Relaxed structures from a DFT study of C on Si's site near the interface of Al2O3 on 4H-SiC(0001)

They can include metastable forms and reference structures, such as a clean host or a free molecule. Learned potentials proposed many of the starting structures, and made any amorphous part.

A periodic cell (Al100C151H8O162Si149, charge -1, net moment 1 μB), relaxed in HSE06:
570
Lattice="10.6706 11.0892 0 -11.5242 11.0892 0 0.2194 0.2714 24.2736" pbc="T T T"
C -3.357 11.877 0.131
C 7.741 11.879 0.12
C -0.781 3.075 0.228
C -3.794 3.738 0.218
C -4.621 6.647 0.232
C 0.424 8.199 0.211
C -5.52 9.618 0.19
C 5.576 9.619 0.176
C -1.209 14.164 0.229
C -4.22 14.827 0.219
C -7.252 15.517 0.18
C 3.845 15.52 0.184
C -5.049 17.735 0.225
C 0.001 19.289 0.211
C 0.049 0.083 0.288
C -7.677 7.509 0.285
C 3.42 7.507 0.271
C -2.431 8.902 0.262
C -8.518 10.471 0.276
C 2.576 10.471 0.265
C -0.382 11.171 0.293
C -6.359 12.598 0.324
C 4.736 12.6 0.314
C -2.854 19.994 0.251
C 2.205 2.328 0.375
C 1.28 5.228 0.37
C -1.647 5.97 0.435
C 1.777 13.419 0.37
C 0.854 16.318 0.372
C -2.074 17.06 0.431
Si -2.5 2.512 0.796
Si -6.368 6.183 0.777
Si 4.729 6.181 0.768
Si -4.213 8.391 0.803
Si 6.885 8.393 0.788
Si -5.048 11.345 0.814
Si 6.048 11.347 0.8
Si -2.927 13.602 0.8
Si 0.45 1.832 0.888
Si -3.375 5.439 0.913
Si 1.694 7.008 0.869
Si -7.186 9.202 0.912
Si 3.91 9.201 0.896
Si -10.232 9.891 0.887
Si 0.864 9.891 0.886
Si -2.106 10.671 0.864
Si 8.993 10.674 0.854
Si 0.022 12.921 0.887
Si -5.926 14.35 0.852
Si 5.171 14.351 0.85
Si -3.803 16.53 0.908
Si 1.267 18.097 0.874
Si 2.626 4.047 1.006
Si -1.193 7.691 0.998
Si -8.043 12.153 0.99
Si 3.052 12.154 0.98
Si 2.198 15.136 1.006
Si -1.62 18.782 0.992
Si -0.4 4.733 1.062
Si -0.828 15.823 1.061
C -2.504 2.514 2.726
C -6.369 6.217 2.712
C 4.727 6.217 2.7
C -4.197 8.43 2.721
C 6.899 8.433 2.701
C 9.019 10.663 2.747
C -5.061 11.379 2.731
C 6.035 11.38 2.713
C -2.932 13.606 2.73
C 0.485 1.798 2.78
C -3.372 5.462 2.797
C 1.745 6.962 2.775
C -7.214 9.199 2.783
C 3.882 9.2 2.764
C -10.19 9.919 2.777
C 0.909 9.919 2.776
C -2.08 10.661 2.761
C -8.058 12.141 2.832
C 3.036 12.143 2.82
C 0.056 12.888 2.78
C -5.929 14.353 2.755
C 5.168 14.351 2.752
C -3.801 16.556 2.791
C 1.314 18.051 2.779
C -1.652 18.791 2.844
C 2.611 4.019 2.85
C -0.386 4.735 2.891
C -1.221 7.7 2.851
C 2.182 15.108 2.85
C -0.815 15.826 2.89
Si 5.178 7.941 3.344
Si -1.235 1.295 3.395
Si -2.107 4.225 3.44
Si -5.086 4.986 3.395
Si 3.042 5.755 3.418
Si -2.942 7.195 3.415
Si -5.918 7.94 3.364
Si -8.918 8.686 3.415
Si 2.184 8.686 3.411
Si -0.8 9.435 3.425
Si -3.786 10.155 3.383
Si 7.311 10.157 3.363
Si -6.759 10.904 3.418
Si 4.336 10.906 3.398
Si -9.775 11.641 3.421
Si 1.323 11.641 3.419
Si -1.662 12.387 3.398
Si -4.639 13.112 3.37
Si 6.458 13.107 3.364
Si -7.618 13.873 3.439
Si 3.478 13.871 3.436
Si -2.538 15.321 3.439
Si -5.515 16.082 3.391
Si 2.612 16.843 3.42
Si -3.375 18.291 3.407
Si -1.233 20.526 3.419
Si 0.905 3.505 3.466
Si 0.059 6.473 3.469
Si 0.475 14.595 3.465
Si -0.377 17.565 3.467
C 5.172 7.94 5.241
C 7.311 10.159 5.25
C -1.232 1.294 5.293
C 0.91 3.504 5.338
C -2.094 4.233 5.325
C 3.044 5.739 5.309
C 0.063 6.469 5.343
C -2.939 7.202 5.305
C -5.923 7.941 5.272
C -8.914 8.684 5.305
C 2.196 8.686 5.301
C -0.793 9.436 5.311
C -3.787 10.157 5.281
C -6.773 10.901 5.302
C 4.319 10.908 5.271
C -9.768 11.64 5.306
C 1.33 11.642 5.305
C -1.659 12.39 5.296
C -4.646 13.116 5.276
C 6.45 13.106 5.269
C -7.626 13.863 5.319
C 3.47 13.861 5.316
C 0.478 14.598 5.336
C -2.529 15.338 5.323
C -5.51 16.085 5.287
C 5.589 16.073 5.293
C 2.61 16.828 5.31
C -0.381 17.564 5.341
C -3.379 18.304 5.296
C -1.231 20.526 5.304
Si 0.475 1.778 5.938
Si 2.619 4.012 5.941
Si -0.379 4.738 5.949
Si -3.372 5.476 5.929
Si 4.75 6.236 5.925
Si -1.227 7.707 5.933
Si -4.22 8.435 5.92
Si 6.855 8.457 5.902
Si -7.202 9.173 5.922
Si 3.922 9.184 5.904
Si 0.924 9.914 5.936
Si -2.082 10.662 5.921
Si 9.002 10.659 5.918
Si -5.065 11.39 5.915
Si 6.024 11.367 5.894
Si -8.058 12.134 5.927
Si 3.044 12.13 5.924
Si 0.051 12.87 5.938
Si -2.95 13.614 5.929
Si 8.142 13.595 5.931
Si 5.185 14.34 5.923
Si -5.915 14.36 5.92
Si 2.189 15.096 5.938
Si -0.814 15.833 5.948
Si -3.808 16.589 5.929
Si 4.32 17.31 5.926
Si 1.328 18.052 5.946
Si -1.678 18.804 5.933
Si 0.476 21.004 5.932
Si 1.775 6.97 5.952
C 0.479 1.774 7.817
C 2.619 4.009 7.823
C -0.376 4.737 7.827
C -3.362 5.477 7.808
C 4.752 6.235 7.816
C 1.802 6.984 7.834
C -1.22 7.71 7.808
C -4.222 8.436 7.804
C 6.72 8.584 7.791
C -7.207 9.173 7.814
C 4.094 9.238 7.798
C 0.965 9.901 7.817
C -2.075 10.664 7.802
C 9 10.659 7.803
C 5.972 11.188 7.779
C -5.073 11.388 7.798
C -8.058 12.135 7.807
C 3.043 12.132 7.806
C 0.058 12.869 7.817
C -2.957 13.626 7.814
C 8.117 13.569 7.816
C 5.195 14.307 7.808
C -5.913 14.368 7.805
C 2.189 15.091 7.819
C -0.815 15.835 7.826
C -3.811 16.63 7.809
C 4.321 17.3 7.812
C 1.317 18.045 7.826
C -1.712 18.818 7.808
C 0.477 20.997 7.813
C 5.596 9.67 7.925
Si -0.826 2.989 8.431
Si -1.656 5.988 8.445
Si -2.512 8.935 8.437
Si -8.489 10.414 8.45
Si -0.344 11.131 8.431
Si -3.377 11.888 8.437
Si 4.764 12.547 8.435
Si -6.344 12.636 8.422
Si -9.333 13.37 8.446
Si 1.773 13.362 8.446
Si -1.241 14.098 8.434
Si -7.194 15.6 8.442
Si 3.907 15.56 8.436
Si -2.1 17.094 8.445
Si 0.019 19.276 8.448
Si -0.812 22.22 8.436
Si 1.345 5.242 8.463
Si -4.637 6.706 8.452
Si 6.426 6.792 8.475
Si 3.535 7.509 8.471
Si 0.497 8.186 8.454
Si 8.495 8.966 8.455
Si -5.498 9.663 8.456
Si 2.698 10.406 8.464
Si 7.664 11.812 8.45
Si 6.883 14.848 8.458
Si -4.219 14.899 8.453
Si 0.9 16.316 8.456
Si 3.032 18.535 8.451
C -0.826 2.987 10.304
C -1.641 6.006 10.313
C -4.634 6.708 10.332
C 0.489 8.17 10.345
C -2.523 8.944 10.312
C 8.553 8.941 10.333
C -0.365 11.122 10.308
C -3.406 11.876 10.33
C 7.685 11.867 10.343
C -6.346 12.647 10.292
C 4.756 12.631 10.305
C -1.255 14.08 10.312
C -7.194 15.587 10.333
C 3.903 15.577 10.325
C -2.066 17.096 10.315
C 3.026 18.535 10.345
C 0.05 19.256 10.337
C -0.801 22.207 10.316
C 1.328 5.214 10.368
C 3.469 7.466 10.368
C -5.513 9.657 10.358
C -8.489 10.429 10.353
C 2.623 10.425 10.366
C -9.325 13.375 10.353
C 1.773 13.373 10.352
C -4.202 14.897 10.363
C 6.896 14.886 10.374
C 0.904 16.299 10.356
C -5.057 17.81 10.364
C 5.586 9.675 10.67
Si 0.472 1.764 10.891
Si 2.629 4.011 10.942
Si -0.415 4.725 10.937
Si -7.222 9.168 10.948
Si 0.917 9.892 10.945
Si -2.094 10.663 10.897
Si 8.987 10.652 10.909
Si 0.049 12.855 10.893
Si -2.973 13.6 10.889
Si 8.132 13.583 10.886
Si 5.191 14.35 10.917
Si -5.9 14.365 10.912
Si 2.201 15.095 10.938
Si -0.831 15.82 10.936
Si 4.336 17.308 10.932
Si 0.476 20.972 10.944
Si -3.315 5.547 11.03
Si 4.766 6.235 10.952
Si 1.768 6.932 10.965
Si -1.234 7.728 10.954
Si -4.221 8.425 10.99
Si 3.915 9.189 11.022
Si -5.122 11.386 10.971
Si 5.976 11.371 11.041
Si -8.034 12.162 10.954
Si 3.068 12.153 10.951
Si -3.733 16.637 11.037
Si 1.322 18.014 10.957
Si -1.678 18.822 10.953
Si 6.84 8.452 11.075
H 0.5 1.722 12.365
H 4.722 6.18 12.444
H 0.068 12.808 12.369
H 4.304 17.284 12.422
O -0.552 4.638 12.517
O 9.088 10.72 12.546
O -2.018 10.751 12.53
O -0.913 15.746 12.519
O 2.788 4.024 12.624
O 1.841 6.878 12.631
O -1.348 7.906 12.606
O -4.184 8.3 12.588
O -7.348 9.258 12.602
O 0.861 9.708 12.591
O -5.354 11.428 12.599
O -7.888 12.254 12.632
O 3.192 12.263 12.629
O -3.103 13.543 12.55
O 8.038 13.518 12.553
O -5.904 14.29 12.586
O 5.17 14.307 12.589
O 2.352 15.119 12.62
O 1.413 17.967 12.621
O -1.743 18.97 12.613
O 0.466 20.767 12.589
O -3.119 5.734 12.652
O 6.973 8.18 12.657
O 3.635 9.27 12.689
O 5.792 11.655 12.705
O -3.455 16.721 12.677
Al -2.981 7.428 13.538
Al -6.854 10.833 13.464
Al 4.232 10.9 13.509
Al -7.487 14.016 13.545
Al 3.598 14.014 13.544
Al 2.053 8.534 13.644
Al -2.189 15.23 13.623
Al -3.337 18.47 13.587
Al -1.746 4.028 13.655
Al -0.926 9.452 13.67
Al -1.968 12.149 13.742
Al 6.459 13.337 13.672
Al 1.596 19.576 13.659
Al -1.335 20.514 13.676
Al 9.154 12.106 13.758
Al -4.615 13.467 13.752
Al 2.559 5.443 13.918
Al 2.117 16.509 13.923
O -0.746 2.582 14.137
O -1.226 13.728 14.127
O -0.648 11.13 14.425
O 10.496 11.1 14.41
O -3.371 3.723 14.559
O -2.39 8.902 14.605
O -8.37 10.14 14.595
O -3.575 12.122 14.593
O 7.569 12.092 14.63
O 4.65 13.011 14.637
O -6.38 13.06 14.633
O -3.789 14.862 14.601
O -2.766 19.96 14.636
O 3.939 4.405 14.725
O 2.884 7.096 14.725
O 2.714 10.21 14.653
O 3.497 15.486 14.726
O 2.451 18.17 14.72
O 0.497 8.816 14.766
O 0.074 19.863 14.772
O 1.276 4.544 14.949
Al -9.998 11.032 14.879
Al 1.065 11.047 14.884
O -9.492 12.746 14.906
O 1.553 12.763 14.899
O -1.329 5.161 15.049
Al 0.247 13.895 15.05
O 0.831 15.641 14.955
O -1.759 16.324 15.044
Al 0.72 2.791 15.06
O -5.956 10.487 15.139
O -3.443 6.806 15.23
O 5.15 10.475 15.161
O -3.878 17.899 15.264
Al -3.14 5.105 15.683
Al -3.561 16.219 15.733
Al -4.413 11.189 15.775
Al 6.688 11.185 15.795
Al 0.141 5.476 15.96
Al -0.289 16.578 15.975
Al -7.278 9.621 16.063
Al 3.809 9.63 16.079
Al -2.938 8.377 16.205
Al -6.787 12.464 16.232
Al -3.362 19.468 16.227
Al 4.301 12.456 16.255
Al -7.088 15.482 16.413
Al 4.006 15.472 16.409
Al 2.831 7.167 16.477
Al 2.412 18.251 16.476
O -0.13 2.389 16.643
O 0.958 6.894 16.592
Al 0.375 8.627 16.581
O -10.513 10.664 16.628
O 0.568 10.672 16.638
O -0.592 13.488 16.641
O 0.546 17.98 16.619
Al -0.049 19.708 16.595
O 5.79 15.459 16.75
O -6.567 8.012 16.82
O 4.517 8.013 16.837
O -8.786 8.881 16.849
O -5.305 15.468 16.772
O 2.298 8.883 16.863
O -3.732 10.015 16.888
O 7.373 10.01 16.905
O -5.129 12.473 16.892
O 5.965 12.475 16.895
O -7.63 11.123 17.028
O -1.388 8.466 17.144
O 3.474 11.12 17.074
O -7.477 13.86 17.132
O 3.612 13.859 17.14
O -1.811 19.544 17.168
O -2.229 5.049 17.306
O 3.241 5.536 17.261
O -2.631 16.159 17.324
O 2.823 16.624 17.263
Al 0.238 0.939 17.562
O 0.34 4.71 17.628
Al -0.209 12.038 17.558
O -0.082 15.796 17.635
Al -1.064 3.567 17.742
O -3.804 7.448 17.707
Al -4.687 14.036 17.697
Al 6.422 14.04 17.683
O -4.235 18.542 17.726
Al -1.493 14.664 17.759
Al -9.175 10.434 17.862
Al 1.903 10.44 17.873
O -3.007 13.728 18.1
O 8.101 13.708 18.083
Al -5.465 7.785 18.196
Al 5.623 7.783 18.205
Al -2.47 6.456 18.348
Al 1.872 5.164 18.409
O -9.681 12.178 18.386
O 1.398 12.191 18.389
Al 1.45 16.258 18.409
Al -2.885 17.57 18.365
O -1.461 11.244 18.539
O 9.663 11.229 18.547
O 0.574 9.061 18.64
Al -8.249 13.195 18.572
Al 2.84 13.196 18.576
O 0.161 20.154 18.636
Al -3.96 10.316 18.676
Al 7.126 10.307 18.688
O -5.541 9.483 18.889
O 5.545 9.482 18.896
Al -1.203 9.043 18.965
Al -1.619 20.155 18.981
O -0.474 2.628 19.241
O 2.369 3.549 19.198
O 1.943 14.643 19.204
O -8.387 9.983 19.349
O -0.908 13.725 19.251
O -1.29 7.222 19.407
O 2.682 10.001 19.371
Al 8.722 12.549 19.396
Al -2.384 12.559 19.404
O -5.368 14.549 19.368
O 5.736 14.549 19.357
O -1.705 18.326 19.43
O -5.735 6.462 19.514
O 5.357 6.457 19.518
O -6.927 12.275 19.485
O 4.165 12.28 19.492
O -2.898 9.305 19.614
O 8.199 9.306 19.62
O -4.158 11.9 19.553
O 6.945 11.897 19.552
O 1.69 6.425 19.683
Al -6.78 10.466 19.675
Al 4.3 10.469 19.669
O 1.27 17.519 19.685
O -2.971 5.503 19.764
Al 1.776 8.415 19.843
O -3.394 16.604 19.77
Al 1.359 19.506 19.844
Al -4.628 5.114 19.946
Al -5.051 16.206 19.948
Al 1.006 2.837 20.117
Al 0.578 13.928 20.117
Al -5.611 13.139 20.459
Al 5.488 13.141 20.453
O -7.721 8.119 20.624
O 3.378 8.121 20.605
Al -1.675 6.286 20.92
Al -2.096 17.379 20.93
O -0.889 9.694 20.98
O -1.312 20.787 20.968
Al -6.666 6.885 21.061
Al 4.424 6.886 21.062
O -10.011 12.459 21.051
O 1.081 12.461 21.055
O 0.679 4.174 21.202
O -1.916 12.245 21.207
O 9.187 12.245 21.203
O 0.254 15.268 21.203
Al 1.5 5.808 21.428
Al -2.582 9.188 21.415
Al 8.52 9.188 21.416
O -6.585 10.318 21.441
O 4.509 10.318 21.436
Al 1.079 16.898 21.43
O 1.369 9.068 21.532
Al -0.379 11.353 21.502
Al 10.724 11.353 21.5
O 0.946 20.177 21.529
O 3.419 5.467 21.61
O -7.109 13.641 21.615
O 3.991 13.648 21.614
O 2.997 16.559 21.611
O -0.085 6.838 21.73
O -2.821 7.397 21.708
O -0.501 17.932 21.738
O -3.243 18.489 21.719
O -4.653 5.146 21.784
O -4.323 13.428 21.796
O 6.774 13.429 21.79
O -5.077 16.234 21.785
O -5.371 7.871 21.862
O 5.727 7.871 21.855
O -1.855 4.694 22.019
Al -8.068 9.327 22.05
Al 3.027 9.326 22.039
O -3.834 10.355 21.975
O 7.266 10.356 21.971
O -2.278 15.785 22.022
Al -8.546 12.531 22.138
Al 2.554 12.535 22.132
Al -3.271 12.029 22.388
Al 7.827 12.03 22.379
Al -3.443 3.956 22.525
Al -0.018 8.524 22.531
Al -5.349 9.589 22.499
Al 5.748 9.59 22.487
Al -3.868 15.046 22.526
Al -0.434 19.616 22.532
Al -4.211 6.782 22.577
Al -7.587 15.151 22.626
Al 3.512 15.154 22.627
Al -4.64 17.871 22.572
Al -0.261 4.219 22.744
Al -0.685 15.307 22.745
O -8.335 10.962 23.049
O 2.753 10.963 23.038
O -7.562 8.061 23.149
O 3.531 8.052 23.133
O -1.75 9.134 23.138
O -11.131 11.441 23.149
O -2.163 20.236 23.13
O 2.606 2.814 23.194
O 1.222 5.266 23.23
O -0.052 11.433 23.154
O 2.178 13.907 23.189
O 0.799 16.354 23.232
H -6.165 12.864 23.505
H 4.93 12.872 23.495
H -1.376 6.29 23.621
H -1.802 17.378 23.617
